1. Nb₂Pt₃ in I4/mmm: SCAN calculated bandgap energy 0.00 eV
2. ordered Mo₀.₃₇₅W₀.₆₂₅ in Im3̄m: HSE03+SOC calculated bandgap energy 0.00 eV
3. BaAl2Mn2O8 in P-3: SCAN calculated bandgap energy 1.18 eV
4. TlGaSeTe in R3m: HSE12 calculated bandgap energy 0.26 eV
5. Ba₂SnBi₅ in I4mm, on the lattice of Ba2AlBi5: HISS calculated bandgap energy 0.00 eV
6. Sc₂MnGa in P4/mmm: PBEsol calculated bandgap energy 0.00 eV
7. Tl2RuCl2Br4 in C2/m: N12 calculated bandgap energy 0.00 eV
8. Cr₂ZrTiN₄ in C2/m, spins parallel: LDA calculated bandgap energy 0.00 eV
9. V₅Mo₄ in P3̄m1: HISS calculated bandgap energy 0.00 eV
10. Ta2WVTe8 in P3m1, -1.6% biaxial strain in the (0001) plane: HSE06 calculated bandgap energy 0.00 eV
11. Zr₃Co₈In in P3m1, no spin: r2SCAN calculated bandgap energy 0.00 eV
12. U₂NiZnSn₂ in P6̄m2, +1% biaxial strain in the (0001) plane: HSE06 calculated bandgap energy 0.00 eV
13. Pb3CdSe4 in Amm2: HSE06 calculated bandgap energy 0.91 eV
14. Cs₂Te₃ in Cmc2₁, -1% uniaxial strain along [100]: HSE06@PBE calculated bandgap energy 1.09 eV
15. CBrN in P4/nmm, at 1.5 GPa: HSE06+D3 calculated bandgap energy 6.35 eV
16. Ba₂ZrGeO₆ in I4/mmm: HSE12 calculated bandgap energy 6.23 eV
17. Ag₂Bi₂O₂SSe in P4mm: evGW0@r²SCAN calculated bandgap energy 1.07 eV
18. MnCo₈Pt₂Pd in Amm2: HSE06 calculated bandgap energy 0.00 eV
19. stannite Cu₂HgGeS₄ in I4̄2m, -1% biaxial strain in the (110) plane: r2SCAN calculated bandgap energy 0.31 eV [lab value: unstrained Cu2HgGeS4 (high-temperature orthorhombic, Pmn21): band gap = 1.6 eV]
20. ThBi in R-3m, +2% uniaxial strain along [0001]: HSE06 calculated bandgap energy 0.00 eV
21. bismuth selenobromide (BiSeBr) in P3m1: HSE06+D3 calculated bandgap energy 1.93 eV [lab value: BiSeBr (Pnma): optical gap = 1.5 eV (light polarised E parallel to c)]
22. TiCoNiAl in P4/nmm: HSE06 calculated bandgap energy 0.00 eV
23. MnPt₆Ni₅ in Immm: N12 calculated bandgap energy 0.00 eV
24. AgCuInGaSe₄ in I4̄, +3% biaxial strain in the (100) plane, other dimensions held: r²SCAN0 calculated bandgap energy 1.78 eV